Within r2SCAN+SOC, CaCrBr6 (R-3) is found to have an electronic density of states near the Fermi level (within about 0.2 eV) of 0.650 states/eV per atom, a largest atomic spin magnetic moment of 2.921 μ_B and a largest magnitude of the atomic orbital moment μL of 0.013 μ_B.